Simulation summary

- PdSe (P42/mmc), (101) surface, 12.7 Å film: v2-sregTM electronic density of states near the Fermi level (within about 0.2 eV) 0.175 states/eV per atom
- monoclinic Cu1 Mg5 O6 (C2/m), substitutional iron impurity at the copper site, 1 in 4: PBEsol+DMFT largest long-lived d-shell local moment in the paramagnetic state 3.783 Bohr magnetons, maximum instantaneous local moment of a d shell 3.808 Bohr magnetons
- wurtzite AlAs (P63mc), (11-20) surface, 18.0 Å film: r²SCAN E_vac − E_VBM 5.58 eV; vs observed: AlAs (F-43m): ionisation energy 6 eV
- tetragonal La2 Mg3 Sr1 (P4/mmm), (101) facet, 15.1 Å film: MS1 (remark: doubtful: it includes the strain energy of another functional's geometry) specific surface energy 0.79 J m⁻²